Formula, System, Theory, Formation enthalpy [eV]
tetragonal PdO, "neutral vacancy on the Pd sublattice (V_Pd), 32-atom host supercell, O-rich regime", r2SCAN meta-GGA, 0.04